Computed values

At the r²SCAN level, a (0 0 1) slab of orthorhombic Mg5Pt6In (Immm, orthorhombic) (18.8 Å thin film) shows a work function of 4.24 eV.

At the r²SCAN level, Pb substituting for Al in Ti4AlCN2 (P63/mmc) (12.5% Pb) shows a lattice constant a of 3.011 Å, a lattice constant c of 23.52 Å, a mean distance from the doped site to its 12 nearest neighbours of 2.945 Å and a change in volume per atom of 0.790 %.

According to MS1, a (0 1 0) slab of monoclinic Cs2CaCd2S4 (C2/m, monoclinic) (4.2 Å thin film) has an ionization energy of 4.53 eV.

According to r²SCAN, a neutral nitrogen interstitial in cubic YbPtSb (F-43m, cubic) (24-atom simulation cell, with respect to the elemental phases) has a formation energy of 1.48 eV.

According to GGA-PBEsol, a (1 1 0) slab of cubic NbRhCuIn (F-43m, cubic) (11.1 Å thin film) has a calculated band gap of 0.00 eV.

At the PBEsol+DMFT level, orthorhombic titanium monosilicide (Cmmm, orthorhombic) shows a largest lasting moment of a d shell in the paramagnet of 0.118 μB, a largest instantaneous moment of a d shell of 1.617 μB and a mass enhancement of the quasiparticles of 1.133.

According to HSE, a (1 1 0) slab of monoclinic Ag3Al7 (C2/m, monoclinic) (11.5 Å thin film) has a work function of 4.02 eV.

At the SG4 level, Hf substituting for Zr (site 1 of 3) in Zr6NbC7 (R-3m) (1 in 18) (remark: doubtful: it includes the strain energy of another functional's geometry) shows a substitution energy of -0.19 eV.

According to HSE, carbon at the nitrogen position in rhombohedral P4N3Cl11 (R3, rhombohedral) (1-in-6 replacement) has a calculated widest gap near the Fermi level of 2.348 eV, a calculated gap between filled and empty levels of 1.629 eV, a net spin moment of the cell of 1 μB and a largest spin moment on one atom of 0.407 μB.

At the HSE level, a (10-10) slab of rhombohedral SrNiCu2Ga4 (R-3m, rhombohedral) (5.9 Å thin film) shows a work function of 3.95 eV.

At the HSE level, a (1 0 0) slab of monoclinic Ba2Sr6Ca (C2/m, monoclinic) (18.7 Å thin film) shows a density of states within about 0.2 eV of the Fermi level of 1.199 states/eV per atom.

At the HSE level, Sn substituting for Fe in FeCu4S4 (I-42m) (1 in 4) (remark: doubtful: it includes the strain energy of another functional's geometry) shows a substitution energy of 1.80 eV.

At the HSE level, a neutral antimony monovacancy in hexagonal Sc10Ga3Sb3 (P-62m, hexagonal) (32-atom simulation cell, with respect to the elemental phases) (remark: doubtful: it includes the strain energy of another functional's geometry) shows a formation energy of 3.92 eV.

At the PET-OMat-S (machine-learned potential) level, sodium at the iron position in tetragonal iron distannide (I4/mcm, tetragonal) (1-in-8 replacement) (remark: not the ground state) shows a substitution energy of 1.16 eV.

At the GGA-PBEsol level, DyY2PdIn5 (Amm2) shows a density of 8.032 g/cm³, a mean distance to the nearest neighbour of 2.896 Å, a lattice constant a of 4.449 Å, a lattice constant b of 12.83 Å, a lattice constant c of 7.394 Å and a mean distance from Y to its 11 nearest neighbours of 3.293 Å.

At the GGA-PBEsol level, lead at the sodium position in tetragonal CsRbNa2Se2 (P4mm, tetragonal) (1-in-8 replacement) shows a calculated widest gap near the Fermi level of 1.403 eV and a calculated gap between filled and empty levels of 0.000 eV.